Relaxed structures from a DFT study of randomly placed Re atoms on Cu sites in CuAl2 (I4/mcm); 2.9 per 100 lattice sites, or 9% of the Cu sites

They can include metastable forms, forms that only their symmetry keeps from distorting, and reference structures, such as a clean host or a free molecule. Many lattices were held, and may come from another functional. Learned potentials proposed many of the starting structures, and made any amorphous part.

A periodic cell (140 Al, 64 Cu and 6 Re atoms), relaxed in PBEsol with the lattice free:
210
Lattice="-12.0508 -6.0203 4.8102 -6.0319 12.0529 -4.8109 -3.0246 -9.0798 -12.1153" pbc="T T T"
Cu -9.045 2.944 -15.661
Al -8.066 -0.993 -14.552
Al -10.036 0.927 -14.468
Cu -9.052 -3.092 -13.338
Cu -12.06 -0.055 -13.292
Cu -9.048 3.015 -13.261
Al -14.136 -5.092 -12.177
Al -17.142 -3.964 -12.23
Al -11.111 -3.983 -12.165
Al -6.986 -2.103 -12.184
Al -8.074 0.916 -12.154
Al -13.028 -2.094 -12.095
Al -16.033 -0.995 -12.106
Al -10.004 -0.995 -12.092
Al -14.138 0.919 -12.088
Al -11.08 2.021 -12.057
Al -3.967 -7.014 -11.967
Al -8.106 -5.105 -12.03
Al -5.089 -4.014 -12.002
Al -19.056 -2.088 -12.009
Al -10.02 5.022 -12.025
Cu -18.073 -6.049 -11.055
Cu -9.077 -9.062 -10.991
Cu -12.038 -6.069 -11.026
Cu -15.083 -3.055 -10.942
Cu -9.05 -3.018 -10.898
Cu -12.079 -0.01 -10.894
Cu -6.043 -0.036 -10.89
Cu -9.008 2.944 -10.857
Cu -6.046 -6.087 -10.831
Al -17.095 -8.101 -9.757
Al -14.08 -7.084 -9.774
Al -16.021 -5.053 -9.789
Al -10.024 -11.115 -9.692
Al -13.106 -10.133 -9.736
Al -6.989 -10.032 -9.7
Al -11.127 -8.117 -9.67
Al -8.089 -7.008 -9.657
Al -10.057 -5.075 -9.7
Al -3.971 -5.089 -9.657
Al -19.021 -3.971 -9.704
Al -13.024 -3.973 -9.731
Al -7.05 -4.042 -9.673
Al -17.12 -2.034 -9.717
Al -11.094 -2.046 -9.706
Al -20.147 -0.976 -9.66
Al -14.1 -0.975 -9.738
Al -10.012 0.932 -9.684
Al -11.102 3.957 -9.677
Al -8.101 5.043 -9.676
Al -5.055 -8.11 -9.624
Al -5.082 -2.141 -9.62
Al -8.09 -0.995 -9.627
Al -16.037 0.923 -9.626
Al -13.019 2.036 -9.638
Al -6.991 2.015 -9.604
Re -18.037 -6.041 -8.563
Cu -12.091 -12.147 -8.486
Cu -15.104 -9.131 -8.512
Re -9.039 -9.076 -8.479
Re -12.138 -6.041 -8.497
Cu -15.06 -2.957 -8.527
Cu -9.066 -3.039 -8.469
Cu -18.11 0.01 -8.466
Cu -12.068 0.002 -8.475
Cu -9.073 3.016 -8.458
Cu -6.057 6.005 -8.47
Cu -6.009 -6.039 -8.433
Re -6.014 -0.064 -8.422
Cu -15.065 2.975 -8.421
Al -17.097 -3.981 -7.358
Al -14.119 -11.124 -7.276
Al -11.104 -10.042 -7.278
Al -13.059 -8.125 -7.291
Al -16.04 -7.053 -7.297
Al -10.027 -6.986 -7.325
Al -14.129 -5.035 -7.252
Al -11.127 -3.993 -7.277
Al -13.027 -2.044 -7.287
Al -16.046 -0.957 -7.292
Al -10.037 -0.989 -7.263
Al -11.1 2.039 -7.261
Al -5.099 2.044 -7.299
Al -6.987 -8.124 -7.24
Al -2.08 -5.119 -7.248
Al -8.063 -5.049 -7.224
Al -5.036 -4.025 -7.214
Al -19.047 -2.054 -7.231
Al -6.991 -2.11 -7.22
Al -3.931 -0.973 -7.209
Al -14.12 0.947 -7.214
Al -8.101 0.917 -7.241
Al -17.131 2.061 -7.207
Al -13.006 3.954 -7.211
Al -7.008 3.973 -7.229
Al -10.009 5.056 -7.25
Al -8.077 6.959 -7.211
Al -6.992 9.988 -7.208
Cu -12.047 -12.052 -6.068
Cu -15.088 -9.041 -6.073
Cu -15.095 -3.035 -6.106
Cu -9.061 -3.017 -6.056
Cu -18.091 -0.004 -6.065
Cu -12.061 -0.017 -6.067
Cu -9.054 2.992 -6.063
Cu -12.044 6.035 -6.053
Cu -9.065 -9.04 -5.97
Cu -12.044 -6.058 -5.986
Cu -6.046 -6.062 -6.032
Cu -3.007 -3.038 -6.031
Cu -15.081 3.02 -6.021
Cu -6.018 5.998 -6.049
Cu -9.013 9.027 -6.003
Cu -6.033 -0.009 -5.93
Al -13.012 -9.992 -4.91
Al -9.979 -5.079 -4.865
Al -13.028 -3.966 -4.883
Al -6.971 -3.946 -4.86
Al -17.138 -2.065 -4.928
Al -11.106 -2.088 -4.861
Al -14.114 -0.949 -4.907
Al -9.985 0.942 -4.887
Al -19.052 2.028 -4.857
Al -13.003 2.045 -4.856
Al -11.112 3.968 -4.869
Al -14.102 5.065 -4.855
Al -8.082 5.06 -4.856
Al -11.087 -8.094 -4.79
Al -14.124 -7.023 -4.85
Al -8.08 -7.006 -4.796
Al -16.014 -5.084 -4.845
Al -3.971 -5.114 -4.844
Al -5.028 -2.069 -4.792
Al -8.107 -0.999 -4.8
Al -2.079 -1.004 -4.835
Al -16.04 0.948 -4.844
Al -3.993 0.969 -4.793
Al -7.038 2.043 -4.823
Al -5.086 3.939 -4.838
Al -17.148 3.963 -4.822
Al -9.979 6.972 -4.837
Al -6.977 8.081 -4.82
Cu -12.034 -6.029 -3.652
Cu -15.06 -2.962 -3.694
Cu -12.029 -0.008 -3.675
Cu -9.083 3.013 -3.657
Cu -12.05 6.028 -3.66
Cu -15.039 -9.106 -3.641
Cu -6.034 -6.024 -3.629
Cu -3.019 -3.096 -3.61
Cu -9.05 -3.039 -3.632
Cu -6.068 -0.044 -3.595
Cu -15.047 2.974 -3.642
Re -3.031 3.028 -3.611
Cu -6.037 6.054 -3.635
Cu -9.054 9.023 -3.58
Al -13.033 -8.097 -2.462
Al -14.086 -5.042 -2.509
Al -13.018 -2.054 -2.489
Al -16.057 -0.967 -2.487
Al -14.108 0.931 -2.46
Al -17.13 2.031 -2.455
Al -11.123 2.038 -2.465
Al -13.013 3.983 -2.468
Al -7.024 3.978 -2.452
Al -16.03 5.087 -2.469
Al -9.997 5.081 -2.47
Al -9.995 -7.011 -2.415
Al -8.099 -5.087 -2.426
Al -11.092 -3.967 -2.437
Al -5.056 -3.979 -2.418
Al -7.005 -2.088 -2.403
Al -9.974 -0.962 -2.434
Al -3.989 -1.029 -2.386
Al -2.092 0.946 -2.404
Al -8.096 0.973 -2.443
Al -5.075 2.064 -2.404
Al -3.981 5.056 -2.41
Al -14.066 7.008 -2.412
Al -8.058 6.989 -2.394
Al -11.09 8.065 -2.428
Cu -12.072 -6.018 -1.314
Cu -15.083 -3.038 -1.329
Cu -12.071 -0.037 -1.271
Cu -15.083 3.041 -1.277
Cu -9.077 3.023 -1.262
Cu -9.041 -3.046 -1.212
Cu -6.016 -0.004 -1.228
Cu -12.031 6.033 -1.249
Cu -2.999 2.995 -1.084
Al -11.079 -2.052 -0.066
Al -9.979 0.934 -0.097
Al -16.033 0.965 -0.091
Al -12.997 2.037 -0.101
Al -6.977 2.074 -0.109
Al -9.997 -5.072 0.003
Al -6.971 -3.956 -0.021
Al -13.012 -3.945 -0.011
Al -5.052 -2.072 -0.017
Al -8.082 -0.971 -0.033
Al -14.113 -0.942 -0.019
Al -3.953 0.942 0.021
Al -17.132 3.982 -0.013
Al -2.078 -0.967 0.065
Re -12.076 -6.03 1.189
Cu -8.994 -3.001 1.209
Cu -12.021 0.043 1.154
Al -11.075 -3.993 2.41
Al -13.066 -1.991 2.41
Cu -12.077 -5.987 3.712

A periodic cell (140 Al, 64 Cu and 6 Re atoms), relaxed in PBEsol with the lattice free:
210
Lattice="-3.0012 -3.0573 -12.0935 -3.0165 -15.1005 2.3768 -15.0339 3.0199 2.4349" pbc="T T T"
Cu -5.971 -6.114 -10.899
Cu -9.011 -3.068 -10.874
Cu -2.992 -3.078 -10.884
Al -6.956 -16.107 -9.711
Al -8.094 -13.073 -9.709
Al -9.989 -11.106 -9.736
Al -7.011 -10.09 -9.695
Al -5.085 -8.154 -9.692
Al -11.089 -8.146 -9.697
Al -8.012 -7.06 -9.677
Al -9.957 -5.123 -9.675
Al -3.981 -5.059 -9.688
Al -6.99 -4.062 -9.67
Al -12.956 -3.986 -9.683
Al -5.075 -2.111 -9.679
Al -11.056 -2.07 -9.618
Al -14.085 -1.006 -9.623
Cu -18.058 -6.073 -8.587
Re -9.028 -15.15 -8.523
Cu -12.037 -12.096 -8.527
Cu -6.036 -12.107 -8.478
Cu -9.041 -9.058 -8.481
Cu -15.04 -9.049 -8.492
Cu -6.02 -6.052 -8.481
Cu -15.021 -3.087 -8.458
Cu -9.012 -3.05 -8.469
Cu -3.017 -3.011 -8.46
Cu -12.009 -6.075 -8.379
Al -11.083 -16.082 -7.288
Al -13.017 -14.164 -7.268
Al -6.976 -14.19 -7.298
Al -9.953 -13.074 -7.34
Al -14.083 -11.137 -7.333
Al -17.087 -10.073 -7.278
Al -11.068 -10.05 -7.319
Al -5.073 -10.021 -7.305
Al -18.992 -8.132 -7.261
Al -6.984 -8.128 -7.253
Al -15.977 -7.014 -7.302
Al -3.947 -7.02 -7.293
Al -8.07 -5.118 -7.274
Al -17.104 -3.977 -7.253
Al -5.057 -4.01 -7.278
Al -16.001 -1.016 -7.254
Al -9.956 -1.014 -7.253
Al -19.013 -14.182 -7.228
Al -15.967 -13.046 -7.187
Al -20.079 -11.14 -7.234
Al -8.07 -11.114 -7.241
Al -12.988 -8.138 -7.232
Al -9.949 -7.027 -7.219
Al -14.054 -5.087 -7.212
Al -11.049 -4.007 -7.224
Al -12.98 -2.103 -7.243
Al -6.97 -2.098 -7.224
Cu -12.015 -12.131 -6.154
Cu -6.021 -12.107 -6.088
Cu -15.019 -9.128 -6.086
Cu -9.045 -9.09 -6.051
Re -18.035 -6.052 -6.086
Cu -5.986 -6.087 -6.073
Cu -15.043 -15.121 -6.044
Cu -9.04 -15.126 -5.995
Cu -18.057 -12.13 -6.034
Cu -12.008 -6.059 -6.023
Cu -9.007 -3.078 -6.046
Cu -15.021 -3.018 -6.039
Cu -3.019 -3.048 -6.037
Cu -12.037 -0.063 -6.03
Al -5.087 -14.157 -4.891
Al -8.032 -13.08 -4.853
Al -9.958 -11.155 -4.867
Al -16.043 -11.131 -4.872
Al -4.007 -11.12 -4.859
Al -12.983 -10.053 -4.896
Al -6.948 -10.037 -4.896
Al -17.124 -8.128 -4.917
Al -14.054 -7.029 -4.855
Al -8.048 -7.016 -4.859
Al -15.98 -5.123 -4.852
Al -3.945 -5.114 -4.86
Al -6.948 -4.017 -4.887
Al -11.07 -2.111 -4.864
Al -6.967 -16.094 -4.84
Al -17.116 -14.189 -4.842
Al -11.08 -14.178 -4.815
Al -20.095 -13.079 -4.832
Al -14.117 -13.051 -4.817
Al -19.016 -10.077 -4.811
Al -11.073 -8.105 -4.812
Al -5.071 -8.104 -4.815
Al -9.958 -5.124 -4.835
Al -12.99 -4.001 -4.814
Al -5.051 -2.097 -4.801
Al -17.084 -2.048 -4.822
Al -14.096 -0.991 -4.829
Al -8.035 -1.048 -4.834
Al -15.997 0.924 -4.813
Cu -6.011 -12.09 -3.665
Cu -8.98 -9.056 -3.652
Cu -15.086 -9.04 -3.723
Cu -9.013 -3.069 -3.655
Cu -8.997 -15.148 -3.634
Cu -18.059 -12.111 -3.625
Re -12.03 -12.097 -3.621
Cu -3.031 -9.045 -3.625
Cu -18.042 -6.069 -3.556
Cu -12.037 -6.059 -3.633
Cu -5.997 -6.039 -3.648
Cu -15.058 -3.048 -3.636
Cu -2.999 -3.043 -3.633
Cu -12.053 -0.062 -3.633
Al -5.076 -16.097 -2.458
Al -12.975 -14.252 -2.45
Al -6.964 -14.151 -2.459
Al -16.059 -13.126 -2.458
Al -3.976 -13.073 -2.477
Al -8.015 -11.102 -2.47
Al -8.048 -5.104 -2.481
Al -2.068 -5.094 -2.473
Al -11.068 -3.995 -2.472
Al -9.994 -1.015 -2.471
Al -9.884 -13.052 -2.415
Al -14.164 -11.124 -2.417
Al -17.116 -10.032 -2.433
Al -11.063 -9.957 -2.437
Al -5.05 -10.037 -2.446
Al -13.017 -8.066 -2.383
Al -6.929 -8.095 -2.434
Al -15.991 -6.993 -2.373
Al -9.984 -7.011 -2.431
Al -3.971 -7.005 -2.404
Al -14.09 -5.069 -2.449
Al -17.063 -4.012 -2.398
Al -5.076 -3.985 -2.419
Al -12.989 -2.075 -2.415
Al -6.96 -2.054 -2.433
Al -0.943 -2.075 -2.419
Al -15.974 -0.957 -2.426
Al -3.943 -0.965 -2.403
Al -14.067 0.948 -2.393
Cu -5.995 -12.098 -1.28
Cu -8.977 -9.046 -1.253
Cu -9.011 -3.039 -1.298
Cu -9.003 -15.148 -1.248
Cu -18.097 -12.129 -1.228
Re -12.015 -12.117 -1.205
Re -15.079 -9.056 -1.194
Cu -2.995 -9.068 -1.228
Cu -11.994 -5.985 -1.226
Cu -6.024 -6.028 -1.22
Cu -15.038 -2.992 -1.224
Cu -3.013 -3.04 -1.23
Cu -11.987 -0.024 -1.206
Cu -6.009 0.01 -1.197
Al -5.067 -14.168 -0.085
Al -8.037 -13.087 -0.077
Al -3.94 -11.109 -0.072
Al -6.948 -10.021 -0.089
Al -2.085 -7.016 -0.054
Al -13.008 -3.995 -0.051
Al -0.954 -3.97 -0.086
Al -11.088 -14.208 -0.007
Al -14.109 -13.087 -0.023
Al -16.023 -11.126 -0.01
Al -9.928 -11.131 -0.017
Al -12.986 -9.998 -0.038
Al -17.109 -8.114 0.042
Al -11.024 -8.057 -0.027
Al -5.055 -8.112 0.001
Al -14.102 -6.992 -0.01
Al -8.06 -7.011 -0.044
Al -15.997 -5.054 -0.002
Al -9.961 -5.082 0.011
Al -3.961 -5.082 0
Al -6.947 -3.966 0.002
Al -11.098 -2.069 0.028
Al -5.01 -2.03 -0.013
Al -2.047 -0.995 -0.027
Al -14.07 -0.945 -0.046
Al -8.079 -0.942 -0.018
Al -9.989 0.987 0.057
Cu -5.999 -12.09 1.07
Cu -18.049 -12.088 1.178
Cu -9.002 -9.097 1.165
Cu -3.014 -9.072 1.213
Cu -12.06 -6.07 1.182
Cu -5.998 -6.045 1.19
Cu -15.051 -3.009 1.156
Re -9.02 -3.003 1.206
Cu -12.058 0.043 1.211
Cu -12.066 -12.06 1.286
Cu -15.041 -9.073 1.316
Al -8.094 -11.158 2.344
Al -14.083 -5.087 2.33
Al -6.956 -14.164 2.383
Al -10.025 -13.078 2.418
Al -16.006 -13.04 2.353
Al -11.067 -10.013 2.387
Al -12.971 -8.101 2.433
Al -9.99 -7.009 2.378
Al -11.09 -3.966 2.396
Al -13.017 -2.013 2.373
Al -14.075 0.962 2.44
Al -14.098 -11.121 2.51
Al -17.124 -10.034 2.473
Al -15.988 -6.981 2.494
Cu -18.062 -12.086 3.605
Cu -12.05 -12.058 3.659
Cu -15.032 -9.069 3.671

A periodic cell (140 Al, 64 Cu and 6 Re atoms), relaxed in PBEsol with the lattice free:
210
Lattice="12.0887 -6.0456 -0.0256 -3.0212 -9.0147 12.0671 -2.9887 -9.0534 -12.0876" pbc="T T T"
Cu 9.053 -15.085 -10.907
Al 2.118 -11.109 -9.752
Al -0.937 -9.971 -9.746
Al 7.042 -14.146 -9.637
Al 3.992 -13.037 -9.609
Cu 0.051 -12.04 -8.602
Cu 3.035 -15.096 -8.464
Cu -2.978 -9.076 -8.472
Cu 3.039 -9.075 -8.458
Cu 6.081 -12.081 -8.439
Al 7.02 -16.038 -7.332
Al -0.907 -14.121 -7.313
Al 2.129 -13.02 -7.289
Al 8.146 -13.033 -7.261
Al -2.028 -11.142 -7.277
Al -0.955 -8.066 -7.316
Al 5.103 -14.124 -7.237
Al 4.041 -11.081 -7.235
Al 0.987 -9.989 -7.249
Al 7.018 -9.999 -7.227
Cu 6.071 -18.115 -6.107
Cu 3.082 -15.123 -6.061
Cu 9.082 -15.077 -6.107
Re 0.056 -12.09 -6.094
Cu 6.084 -12.052 -6.052
Cu 0.028 -6.002 -6.148
Cu 3.05 -9.015 -6.038
Al 8.081 -17.151 -4.93
Al 2.081 -17.136 -4.859
Al 5.129 -16.043 -4.862
Al 1.021 -14.117 -4.868
Al 7.023 -14.119 -4.91
Al 2.111 -11.124 -4.874
Al -0.934 -10.052 -4.919
Al 7 -8.108 -4.853
Al -2.039 -6.988 -4.895
Al 4.039 -6.994 -4.858
Al 7.024 -20.161 -4.847
Al -0.909 -16.062 -4.835
Al -2.007 -13.007 -4.847
Al 4.017 -13.03 -4.843
Al 8.11 -11.121 -4.82
Al 5.097 -10.026 -4.832
Al 0.986 -8.087 -4.831
Al -0.952 -3.931 -4.837
Cu 6.028 -18.086 -3.666
Cu 3.047 -15.062 -3.652
Cu -3.007 -9.092 -3.728
Re -2.969 -15.072 -3.649
Cu 6.053 -12.095 -3.64
Cu 0.038 -12.045 -3.552
Cu 3.066 -9.073 -3.636
Cu 9.043 -9.029 -3.635
Re 0.014 -6.014 -3.637
Al 4.038 -17.084 -2.459
Al -5.041 -15.994 -2.451
Al 1.026 -16.043 -2.46
Al 7 -16.048 -2.452
Al -3.991 -13.051 -2.455
Al 9.949 -11.107 -2.462
Al 2.182 -6.966 -2.453
Al 8.097 -7.001 -2.456
Al 4.082 -5.035 -2.45
Al 5.076 -20.147 -2.435
Al 2.103 -19.036 -2.439
Al -2.021 -17.13 -2.445
Al -0.936 -14.134 -2.387
Al 5.084 -14.123 -2.435
Al 8.047 -13.081 -2.438
Al 2.078 -13.049 -2.386
Al -2.023 -11.085 -2.369
Al 3.993 -11.11 -2.45
Al 1.06 -10.055 -2.387
Al 7.009 -10.025 -2.439
Al -0.948 -8.176 -2.434
Al 5.102 -8.086 -2.449
Al 11.067 -8.009 -2.434
Al 0.949 -3.859 -2.446
Re 3.021 -21.108 -1.228
Cu 6.073 -18.114 -1.242
Cu 0.018 -18.023 -1.248
Cu 3.04 -15.075 -1.218
Re 9.045 -15.106 -1.223
Cu 0.035 -12.109 -1.182
Cu 6.01 -12.046 -1.224
Cu 3.084 -9.06 -1.221
Cu 9.047 -9.027 -1.234
Cu 6.06 -6.067 -1.232
Re 0.03 -6.006 -1.232
Cu 3.05 -2.997 -1.245
Cu -2.987 -15.086 -1.121
Al 5.122 -22.034 -0.054
Al -2.009 -19.002 -0.065
Al 2.123 -5.074 -0.05
Al 0.97 -20.126 -0.025
Al 7.052 -20.11 0.028
Al 3.986 -19.043 -0.029
Al 8.124 -17.177 -0.029
Al -3.973 -17.127 0.043
Al 2.086 -17.108 -0.011
Al 5.052 -16.075 -0.007
Al -0.927 -16.024 0.039
Al 0.99 -14.112 0.019
Al 6.988 -14.143 -0.002
Al 3.995 -13.02 -0.003
Al 2.083 -11.096 0.033
Al 8.07 -11.075 -0.008
Al -0.956 -10.003 0.019
Al 5.109 -10.003 -0.005
Al 1.013 -8.096 -0.024
Al 7.018 -8.072 -0.016
Al -2.068 -6.99 -0.035
Al 4.04 -7.01 -0.008
Al 10.04 -7.007 -0.003
Al 8.112 -5.097 0.007
Al 5.076 -3.997 -0.028
Al -0.965 -3.942 -0.011
Al 0.963 -2.028 -0.031
Al -2.008 -13.033 0.077
Cu 3.009 -3.003 1.138
Cu 0.048 -18.081 1.176
Cu 6.049 -18.079 1.185
Cu -2.997 -15.072 1.228
Cu 3.031 -15.067 1.198
Cu 6.069 -12.074 1.183
Cu 0.021 -12.026 1.225
Cu 9.073 -9.056 1.163
Cu 3.049 -9.027 1.184
Cu 6.07 -6.02 1.199
Cu 3.049 -21.085 1.286
Cu -3.012 -9.052 1.309
Cu -0.002 -6.055 1.266
Al 3.985 -5.083 2.33
Al 0.964 -3.971 2.337
Al 5.12 -20.111 2.445
Al 2.079 -19.018 2.441
Al -2.022 -17.14 2.408
Al 3.998 -17.142 2.391
Al -5.099 -16.002 2.384
Al 0.961 -16.024 2.395
Al 7.002 -16.04 2.446
Al -0.914 -14.104 2.426
Al 5.105 -14.121 2.369
Al -3.971 -12.967 2.409
Al 2.091 -12.998 2.401
Al 8.113 -13.021 2.425
Al 4.004 -11.091 2.371
Al 10.012 -11.107 2.358
Al 0.976 -9.968 2.385
Al 6.988 -9.99 2.364
Al 5.108 -8.097 2.392
Al 11.133 -8.119 2.377
Al 2.089 -6.983 2.417
Al 8.097 -6.986 2.373
Al -2.037 -11.118 2.479
Al -0.958 -8.078 2.474
Cu 6.05 -18.066 3.624
Cu 3.029 -15.07 3.585
Cu -3.003 -15.042 3.576
Cu 6.044 -12.063 3.583
Cu 0.051 -12.034 3.626
Cu 3.037 -9.056 3.587
Cu 9.039 -9.037 3.561
Cu 0.002 -5.993 3.614
Cu -3.015 -9.055 3.656
Al 7.02 -20.121 4.77
Al 2.071 -17.116 4.801
Al -0.943 -16.033 4.776
Al 5.099 -16.022 4.812
Al 0.973 -14.101 4.822
Al 7.007 -14.115 4.801
Al -2.023 -12.975 4.778
Al 3.991 -13.015 4.76
Al 2.095 -11.106 4.813
Al 8.111 -11.097 4.763
Al 5.074 -9.992 4.769
Al 1 -8.07 4.771
Al 7.003 -8.108 4.798
Al -2.086 -6.986 4.824
Al 3.988 -7.024 4.804
Al -1.007 -3.951 4.774
Al 8.119 -17.142 4.854
Al -0.938 -9.959 4.861
Cu -0.018 -6.038 5.944
Cu 6.061 -18.086 6.037
Cu 3.04 -15.07 5.98
Cu 9.072 -15.06 6.018
Cu 0.011 -12.044 6.027
Cu 6.042 -12.035 5.969
Cu 3.01 -9.039 6.005
Al 5.088 -14.103 7.14
Al 6.999 -16.001 7.222
Al -0.911 -14.1 7.209
Al 2.085 -13.004 7.21
Al 8.09 -13.014 7.161
Al 3.984 -11.084 7.155
Al -2.027 -11.03 7.233
Al 0.983 -9.995 7.198
Al 7.01 -9.984 7.152
Al -0.952 -8.092 7.259
Cu 6.03 -12.045 8.328
Cu 3.076 -15.035 8.402
Cu 9.035 -15.042 8.42
Cu 0.033 -12.025 8.426
Cu 3.068 -9.073 8.425
Al 7.024 -14.078 9.632
Al 3.965 -12.996 9.633
Al 2.05 -11.033 9.62
Al -0.981 -10.002 9.64
Cu -2.979 -8.99 10.857
